{"compound": "TaRu2", "space_group": "I41/amd", "method": "r2SCAN meta-GGA", "density of states N(E) averaged over approximately E_F ± 0.4 eV [states/eV per atom]": 0.895}